Computed values

RPBE gives the zinc-blende GeSn (1 1 0) surface (11.0 Å film, hydrogen-capped) a theoretical Eg (direct) of 0.457 eV.

DFT (r2SCAN) gives the (100) surface of ThCr2Si2-type BaPd2As2 [I4/mmm] (4.5 Å film) an electron work function of 3.4 eV.